Calculated properties

| Compound | Space group | Case | Method | Total spin magnetic moment of the cell [Bohr magnetons] | Largest local magnetic moment (spin contribution) [Bohr magnetons] |
|---|---|---|---|---|---|
| thallium hexachloroplatinate | Fm-3m, cubic | Te substituting for Cl (Te_Cl), 1-in-24 replacement | GAM | 1 | 0.414 |
| GeGa2O4 | Ama2 | N substituting for O (site 1 of 3), 1 in 24 | PBEsol | 1 | 0.305 |
| silica | I-42d, tetragonal | Sb substituting for Si (Sb_Si), 1-in-16 replacement | PBEsol | 1 | 0.152 |
| Pb3Hf2TiO9 | P3m1 | Sb substituting for Hf (site 1 of 2), 1 in 4 | TM | 1.001 | 0.238 |